| Formula | Case | Functional | Remark | Result |
|---|---|---|---|---|
| Pca2_1 HfO2 (011) slab in vacuum (8 cation layers) | polar axis along c, 3 HF adsorbed on each surface per 37 Å² cell | r2SCAN on r2SCAN+rVV10 geometries | not checked against measurements; includes the effect of the field from its faces' net charge; rough, as the bare film leaves this phase | mean HF uptake energy per molecule, relative to the adsorbate-free film (negative if downhill) -1.758 eV |
| Pca2_1 Hf0.5Zr0.5O2 (011) slab in vacuum (8 cation layers) | polar axis [001], Hf planes alternating with Zr planes, adsorbed F⁻ (positive face) and H⁺ (negative face), each at a coverage of 1 per 37 Å² | HSE06 on r2SCAN+rVV10 geometries | not checked against measurements; rough, as the bare film leaves this phase | HF uptake energy of the bare film, normalised to the number of charge pairs placed on its faces (negative if favourable) -1.346 eV |
| a free-standing (011) film of 4 cation layers cut from polar orthorhombic (Pca21) ZrO2 | polar axis c, 1×2 cell, with 1 × (O²⁻ added on the positive face and O²⁻ taken off on the negative face) per 76 Å² cell, faces named by its polarization as cut | r2SCAN+rVV10 | not checked against measurements; the film left that phase as it relaxed, and what it became depends on the search; rough, as the bare film leaves this phase | energy of the modified slab minus that of the bare slab, per pair of charges added to the faces 2.291 eV |